At the r2SCAN+rVV10//PBE0-D3(BJ) level, the gas-phase reaction WOI2 → WOI + I (remark: not checked against measurements) shows a reaction enthalpy at 298 K of 324.8 kJ/mol.

At the ωB97M-V//PBE0-D3(BJ) level, the gas-phase reaction SiH3Me → SiHMe + H2 shows a reaction enthalpy at 298 K of 233.0 kJ/mol, a Gibbs energy of reaction at 298 K and 1 bar of 192 kJ/mol, a Gibbs energy of reaction at 500 K and 1 bar of 164 kJ/mol and a Gibbs energy of reaction at 700 K and 1 bar of 136 kJ/mol.

At the PW6B95-D3(BJ)//ωB97X-D3(BJ) level, the gas-phase ligand exchange SiCl4 + SiH2Cl2 → SiHCl3 + SiHCl3 (remark: not checked against measurements) shows a reaction enthalpy at 298 K of -7.2 kJ/mol.

According to PBE0-D3(BJ)//ωB97X-D3(BJ), the gas-phase reaction between SiBr4 and SiH2 yielding the insertion product SiH2BrSiBr3 has a reaction enthalpy at 298 K of -260.2 kJ/mol.

According to r2SCAN-D4//PBE0-D3(BJ), the gas-phase reaction Al(CH3)2Cp → Al(CH3)Cp + CH3 (remark: not checked against measurements) has a reaction enthalpy at 298 K of 296.9 kJ/mol.

At the PBE0-D3(BJ) level, the gas-phase reaction Mo(OiPr)6 → Mo(OH)(OiPr)5 + propene (remark: not checked against measurements) shows a reaction enthalpy at 298 K of 82.3 kJ/mol and a reaction entropy at 298 K and 1 bar of 190 J/(mol K).

According to ωB97M(2)//PBE0-D3(BJ), the gas-phase reaction Si(CH3)3(N(CH3)2) → Si(CH2)(CH3)(N(CH3)2) + CH4 (remark: not checked against measurements) has a reaction enthalpy at 298 K of 199.6 kJ/mol.

At the ωB97M-V//PBE0-D3(BJ) level, the gas-phase reaction Hf(NEt2)(OMe)3 → Hf(NHEt)(OMe)3 + C2H4 (remark: not checked against measurements) shows a reaction enthalpy at 298 K of 76.2 kJ/mol, a Gibbs energy of reaction at 298 K and 1 bar of 28 kJ/mol, a Gibbs energy of reaction at 500 K and 1 bar of -6 kJ/mol and a Gibbs energy of reaction at 700 K and 1 bar of -39 kJ/mol.

At the ωB97M-V//PBE0-D3(BJ) level, the gas-phase reaction Nb(OEt)5 → NbH(OEt)4 + MeCHO (remark: not checked against measurements) shows a reaction enthalpy at 298 K of 183.2 kJ/mol, a Gibbs energy of reaction at 298 K and 1 bar of 129 kJ/mol, a Gibbs energy of reaction at 500 K and 1 bar of 90 kJ/mol and a Gibbs energy of reaction at 700 K and 1 bar of 51 kJ/mol.

According to rev-vdW-DF2//PBE0-D3(BJ), the gas-phase reaction Al(MeCp)I2 → AlHI2 + cyclo[C(CH2)CHCHCHCH] (remark: not checked against measurements) has a reaction enthalpy at 298 K of 182.6 kJ/mol.

According to PBE0-D3(BJ), the gas-phase reaction AlMe2(tBu) → AlHMe2 + Me2C=CH2 (remark: not checked against measurements) has a reaction enthalpy at 298 K of 96.4 kJ/mol and a reaction entropy at 298 K and 1 bar of 154 J/(mol K).

According to ωB97M-V//ωB97X-D3(BJ), the gas-phase ligand-exchange reaction SiCl4 + Al(C2H5)3 → SiCl3CH2CH3 + Al(C2H5)2Cl (remark: not checked against measurements) has a reaction enthalpy at 298 K of -115.6 kJ/mol, a Gibbs energy of reaction at 100 °C and 1 bar of -122.0 kJ/mol, a Gibbs energy of reaction at 200 °C and 1 bar of -123.9 kJ/mol, a Gibbs energy of reaction at 300 °C and 1 bar of -125.7 kJ/mol and a Gibbs energy of reaction at 400 °C and 1 bar of -127.6 kJ/mol.